Computed values

formula, space group, system, theory, remark, surface energy σ [J/m^2]
trigonal LaGa2Ge2, No. 164, "(11-20) face, d_slab = 8.8 Å", PET-OMat-S (machine-learned potential), -, 0.7
RuCo4Ni, Amm2, "(110) surface, 4.3 Å film", WC, doubtful: it includes the strain energy of another functional's geometry, 3.3
trigonal Ti2Ni3Cu, No. 164, "(11-20) face, d_slab = 4.1 Å", DFT (PBEsol), -, 2.0
tetragonal CaSn2S3, No. 139, "(110) face, d_slab = 11.4 Å", optB88-vdW, -, 0.4
tetragonal Ti3Ru2, No. 123, "(110) face, d_slab = 8.6 Å", MACE-MPA-0 (machine-learned potential), -, 2.2
rhombohedral Ga2AlB2As5, No. 160, "(11-20) face, d_slab = 3.7 Å", GAM, doubtful: it includes the strain energy of another functional's geometry, 0.2
monoclinic Ni7Al3, No. 12, "(010) face, d_slab = 5.4 Å", WC, doubtful: it includes the strain energy of another functional's geometry, 2.6
hexagonal HfZrAsP, No. 187, "(11-20) face, d_slab = 9.2 Å", DFT (r2SCAN), -, 1.8